1. La3CuGeSe7 [#173]: PET-MAD-S 1.6 (machine-learned potential) highest zone-centre vibration of the computed cell 290.5 cm⁻¹
2. Hf3Pd2 [I4/mmm]: MACE-MPA-0 (machine-learned potential) highest zone-centre vibration of the computed cell 161.8 cm⁻¹
3. BeZnTeS [#8]: r²SCAN highest zone-centre vibration of the computed cell 526.3 cm⁻¹, energy of mixing from BeZnS2 and BeZnTe2 in the Cm structure 65.66 meV/atom
4. Na3AlP2 [Ibam]: GGA-PBEsol highest zone-centre vibration of the computed cell 405.2 cm⁻¹
5. BeMg3SeTe2S [#8]: r²SCAN highest zone-centre vibration of the computed cell 445.6 cm⁻¹
6. Si2GeO6 [#8]: GGA-PBEsol highest zone-centre vibration of the computed cell 905.0 cm⁻¹, energy of mixing from GeO2 and SiO2 in the C2/m structure 22.68 meV/atom
7. ordered Ga0.25Al0.75As0.75Sb0.25 [#160]: HSE highest zone-centre vibration of the computed cell 379.2 cm⁻¹
8. AgInTe2 (silver indium telluride) [#12]: PET-OMAD-S (machine-learned potential) highest zone-centre vibration of the computed cell 124.4 cm⁻¹
9. LaYTe2F2 [P2/m]: CAM-B3LYP+SOC highest zone-centre vibration of the computed cell 412.1 cm⁻¹
10. TiWSTe3 [Cm]: r2SCAN+rVV10 highest zone-centre vibration of the computed cell 361.4 cm⁻¹
11. Ga2SeS2 [#8]: PET-MAD-S 1.6 (machine-learned potential) highest zone-centre vibration of the computed cell 417.2 cm⁻¹, energy of mixing from Ga2S3 and Ga2Se3 in the Cm structure 4.705 meV/atom
12. PbBrCl [P21/m]: rVV10 highest zone-centre vibration of the computed cell 178.5 cm⁻¹
13. ScCuAl2 [#12]: PET-MAD-S 1.6 (machine-learned potential) highest zone-centre vibration of the computed cell 375.5 cm⁻¹
14. MgGdSc2Pt2 [C2/m]: MACE-MPA-0 (machine-learned potential) highest zone-centre vibration of the computed cell 269.6 cm⁻¹
15. Au3AlRh2S6 [#12]: r²SCAN highest zone-centre vibration of the computed cell 443.5 cm⁻¹, energy of mixing from AuRhS2 and AuAlS2 in the R-3m structure -26.06 meV/atom
16. Cd2CuZnO4 [#111]: HSEsol highest zone-centre vibration of the computed cell 592.4 cm⁻¹, largest spin moment on one atom 0.742 μB
17. ordered Zr2Ni2Al0.5Ga0.5Sb [#82]: r²SCAN highest zone-centre vibration of the computed cell 325.2 cm⁻¹, energy of mixing from Zr2Ni2GaSb and Zr2Ni2AlSb in the I-42d structure 0.198 meV/atom
18. NbMo4 [#69]: PET-OMat-S (machine-learned potential) highest zone-centre vibration of the computed cell 255.4 cm⁻¹
19. ordered In0.5Al0.5P0.25Sb0.25As0.5 [#6]: PBEsol+D3(BJ)+SOC highest zone-centre vibration of the computed cell 401.4 cm⁻¹, energy of mixing from In2Al2PAs3 and In2Al2PSb3 in the Pmm2 structure 15.34 meV/atom
20. Cs2K2OAt2 [#139]: LDA highest zone-centre vibration of the computed cell 278.8 cm⁻¹
21. K4ZnNiSe4 [#12]: HSE highest zone-centre vibration of the computed cell 267.8 cm⁻¹
22. Mg3NiO4 [#221], +3% uniaxial strain along [110]: HSE highest zone-centre vibration of the computed cell 579.9 cm⁻¹, largest spin moment on one atom 1.688 μB, energy relative to the unstrained cell 7.693 meV/atom, uniaxial stress, positive in tension 8.743 GPa
23. RuPtO4 [Cmmm]: SevenNet-0 (machine-learned potential) highest zone-centre vibration of the computed cell 646.8 cm⁻¹
24. ordered K0.5Rb1.5PdO2 [#8]: r²SCAN highest zone-centre vibration of the computed cell 519.3 cm⁻¹, energy of mixing from Rb2PdO2 and K2PdO2 in the Immm structure 4.666 meV/atom